crystal	symmetry	functional	magnetic moment [μB per atom]
CsFe2F7	Immm, #71	r2SCAN+U	0.00
K4BeN2	R-3m, #166	r2SCAN+rVV10	0.00